Computed values

- 6-layer WS₂ multilayer with the stacking sequence AbA CaC AbA CaC AbA BcB, sites lettered from the bottom, anions in capitals: HSE06 on r²SCAN+rVV10 geometries (remark: not checked against measurements) atom-averaged electrostatic potential of layer 2 minus that of layer 1 (counting from the bottom) 53.9 mV, atom-averaged electrostatic potential of layer 3 minus that of layer 2 (counting from the bottom) -48.3 mV, atom-averaged electrostatic potential of layer 4 minus that of layer 3 (counting from the bottom) 48.8 mV, atom-averaged electrostatic potential of layer 5 minus that of layer 4 (counting from the bottom) -49.3 mV, atom-averaged electrostatic potential of layer 6 minus that of layer 5 (counting from the bottom) -54.3 mV
- 5-layer stack of H-MoTe2 in AbA CaC AbA BcB CaC stacking, sites lettered from the bottom, anions in capitals: rev-vdW-DF2 with spin-orbit coupling (remark: not checked against measurements) atom-averaged electrostatic potential of layer 2 minus that of layer 1 (counting from the bottom) 62.4 mV, atom-averaged electrostatic potential of layer 3 minus that of layer 2 (counting from the bottom) -56.3 mV, atom-averaged electrostatic potential of layer 4 minus that of layer 3 (counting from the bottom) -59.5 mV, atom-averaged electrostatic potential of layer 5 minus that of layer 4 (counting from the bottom) -65.6 mV